Compound	Case	Theory	Remark	Log10 of the equilibrium fractional coverage by the intact molecule, ignoring reactions (250 °C)
non-crystalline SiO₂ with 4.1 surface OH groups per square nanometer	CF3COOH adsorbed, 1.45 nm² surface unit cell, gas-phase pressure of 10 Pa	transition-state theory on rev-vdW-DF2//r2SCAN+rVV10	not checked against measurements; one patch of a glass that a learned potential made; the slab has a lower form	-5.5